Simulation summary

| compound | space group | theory | L* value | CIE 1976 a* coordinate | b* (CIELAB color) | C*_ab |
|---|---|---|---|---|---|---|
| LaScAl2 | P4/mmm | r2SCAN | 81 | 4 | -1 | 4 |
| LaPd4Au | F-43m | r2SCAN | 78 | -3 | -1 | 3 |